DFT results

We ran DFT (r2SCAN) on Na$_3$VO$_4$·3H$_2$O (R3) and found that its mass density is 2.49 g/cc, its decomposition energy ΔE$_d$ (compound minus competing phases) is -18 meV/atom and its cohesive energy (E$_{coh}$) is 4.13 eV per atom.

We ran r2SCAN+rVV10 on Sc$_2$S$_3$ (Immm) and found that its mass density is 2.91 g/cc and its cohesive energy (E$_{coh}$) is 5.73 eV per atom. When Sc2S3 (Fddd) is measured, the density is 2.89 g/cm³ (pycnometer) and the cohesive energy is 5.71 eV per atom (heats of formation).

We ran r2SCAN+U on FeScTaO$_5$ (P2$_1$/c) and found that its volume is 12.9 Å3/atom.

When SrTi$_4$V$_3$O$_{12}$ (C2/m) is calculated with r2SCAN+U, the mass density is 4.39 g/cc and the decomposition energy ΔE$_d$ (compound minus competing phases) is 58 meV/atom.

When NbGe$_3$ (P$\bar{1}$) is calculated with DFT (r2SCAN), the volume is 18.2 Å3/atom.

When Fr$_2$KSb (P6$_3$/mmc) is calculated with AFQMC on the volume (with the RPA's size correction), the B$_0$ (AFQMC) is 12 GPa, the AFQMC equilibrium volume is 50.75 Å3/atom and the auxiliary-field quantum Monte Carlo correction to the volume is -1.2 %.

We ran r2SCAN+rVV10 on BiSc$_3$O$_6$ (R3) (without spin polarization) and found that its ΔE$_f$ is -3.21 eV per atom.

When LaCu$_2$Si$_2$ (I4/mmm) is calculated with DFT (r2SCAN), the volume is 17.0 Å3/atom.

We ran r2SCAN+U on Sr$_4$NiO$_5$ (Immm) and found that its mass density is 5.29 g/cc and its decomposition energy ΔE$_d$ (compound minus competing phases) is 30 meV/atom.

We ran r2SCAN+rVV10 on ScInSb2 (Pm) and found that its ΔE$_f$ is -0.61 eV per atom.

We ran r2SCAN+rVV10 on ScSb$_3$S$_6$ (Cmc2$_1$) and found that its volume is 23.7 Å3/atom.

When NbCr$_2$C$_2$ (P$\bar{3}$m1) is calculated with DFT (r2SCAN), the mass density is 6.56 g/cc, the cohesive energy (E$_{coh}$) is 5.98 eV per atom and the DOS(E$_F$) is 0.308 per eV per atom.

When Ni$_4$Sb$_3$Te$_2$ (P$\bar{6}$m2) is calculated with DFT (r2SCAN), the shear modulus is 23 GPa and the E is 61 GPa.

We ran r2SCAN+rVV10 on Sr$_2$Au$_2$BiAs (Pmma) and found that its bulk modulus is 57 GPa.

We ran r2SCAN+rVV10 on NiCO$_3$·5H$_2$O (P$\bar{1}$) and found that its maximum local magnetic moment is 1.69 Bohr magnetons, its magnetization is 0.00 T and its E(lowest non-FM order) − E(FM) is -2 meV per magnetic atom.

We ran DFT (r2SCAN) on CaNdNi6 (R3m) and found that its volume is 14.4 Å3/atom.